DFT results

Formula, Space group, System, Method, Remark, Result, expt.
ordered Cd0.75Hg0.25Se, #31, "Bi_{Se} center (site 1 of 3), 1 in 16", HSE06, -, computed largest energy gap near the Fermi level 0.441 eV; computed HOMO-LUMO gap 0.000 eV, -
BaThP2O8, C2/c, "neutral P vacancy, 48-atom cell", PBEsol, doubtful: the cell isn't fully relaxed, computed largest energy gap near the Fermi level 2.919 eV; computed HOMO-LUMO gap 0.728 eV, -
chalcopyrite zinc tin arsenide, -, -, r2SCAN+rVV10, -, computed largest energy gap near the Fermi level 0.365 eV; computed HOMO-LUMO gap 0.365 eV, band gap = 0.73 eV
HfZr3S4Se4, #1, "Se_{i}^× center, 24-atom cell", TASK, -, computed largest energy gap near the Fermi level 0.933 eV; computed HOMO-LUMO gap 0.933 eV, -
uranyl fluoride (UO2F2), -, "H_{F} center in a sheet, 1 in 14", PBEsol, -, computed largest energy gap near the Fermi level 2.342 eV; computed HOMO-LUMO gap 2.342 eV, -
In3AlAs2Sb2, #5, -, HSE06, -, computed largest energy gap near the Fermi level 0.604 eV; computed HOMO-LUMO gap 0.604 eV, -
TaCl3Br, Immm, "Se substituting for Br, 1 in 8", DD-r2SCANH, -, computed largest energy gap near the Fermi level 2.512 eV; computed HOMO-LUMO gap 2.512 eV; M_tot per cell 1 Bohr magnetons; largest atomic spin magnetic moment 0.379 Bohr magnetons, -
Ag3SbS2Se2, C2, "Cl substituting for S, 1 in 8", HSE06, -, computed largest energy gap near the Fermi level 0.738 eV; computed HOMO-LUMO gap 0.000 eV, -